According to DFT (r2SCAN), PbO2 (Pnma) (+1% uniaxial strain along [010]) has a longest Pb–X distance (X = first-shell neighbor) of 2.329 Å and a ⟨ε_⊥⟩ of -0.351 %.